{"formula": "rhombohedral InGaO₃", "sg": "R-3", "case": "(0001) facet, 9.5 Å thin film", "xc": "PBE0@PBE", "electron affinity (EA) [eV]": 4.06}
{"formula": "orthorhombic GeTiO₄", "sg": "Cmmm", "case": "(100) facet, 16.2 Å thin film", "xc": "PBEsol", "electron affinity (EA) [eV]": 6.36}
{"formula": "Hg2SeTe", "sg": "R3m", "case": "(11-20) surface, 4.5 Å film", "xc": "PBEsol", "electron affinity (EA) [eV]": 3.94}
{"formula": "monoclinic AlGa₃As₄", "sg": "Cm", "case": "(010) facet, 9.9 Å thin film", "xc": "HSE06@PBE", "electron affinity (EA) [eV]": 3.65}
{"formula": "rhombohedral ScSbSe₂Te", "sg": "R3m", "case": "atomically thin sheet, 1 monolayer", "xc": "r2SCAN+rVV10", "remark": "doubtful", "electron affinity (EA) [eV]": 4.77}
{"formula": "rhombohedral SiGe", "sg": "R-3m", "case": "(0001) facet, H-passivated thin film, t = 12.8 Å", "xc": "PBEsol", "electron affinity (EA) [eV]": 3.64}
{"formula": "Be3Zn3S4Se2", "sg": "Cm", "case": "(010) surface, 5.6 Å film", "xc": "HSE06@PBE", "electron affinity (EA) [eV]": 3.58}
{"formula": "orthorhombic TiWO₅", "sg": "Pmn2₁", "case": "(100) facet, 9.5 Å thin film", "xc": "PBE", "electron affinity (EA) [eV]": 5.36}
{"formula": "rock-salt CsCl", "sg": "Fm-3m", "case": "(001) surface, 6.9 Å film", "xc": "PBEsol", "electron affinity (EA) [eV]": 1.05}
{"formula": "hexagonal Ga₂TeSe", "sg": "P6₃mc", "case": "atomically thin sheet, 1 monolayer", "xc": "HSE06@PBE", "remark": "doubtful", "electron affinity (EA) [eV]": 3.48}
{"formula": "K4HgP2", "sg": "R-3m", "case": "(11-20) surface, 11.2 Å film", "xc": "PBE", "electron affinity (EA) [eV]": 2.04}
{"formula": "rhombohedral InGaS₃", "sg": "R32", "case": "(10-10) facet, 3.7 Å thin film", "xc": "PBEsol", "electron affinity (EA) [eV]": 4.41}